At the DFT (r2SCAN) level, cesium hexafluorobismuthate (R3̄, #148) shows an electric field gradient V_zz at Cs of 5.20 ×10²¹ V/m², a (V_xx − V_yy)/V_zz at the Cs site of 0.00, a Cs quadrupolar coupling magnitude of 0.431 MHz, a frequency of the uppermost Cs NQR line of 0.092 MHz, an electric field gradient V_zz at Bi of -5.26 ×10²¹ V/m² and a (V_xx − V_yy)/V_zz at the Bi site of 0.00.